First-principles data

According to RPBE, the (11-20) surface of Mo2N (space group R-3m) (7.2 Å film) (remark: doubtful: it includes the strain energy of another functional's geometry) has an E_surf of 2.62 J/m2.

According to optB86b-vdW, the (110) surface of chalcopyrite CuGaSe2 (space group I-42d) (10.1 Å film) (remark: doubtful: it includes the strain energy of another functional's geometry) has an E_surf of 0.52 J/m2.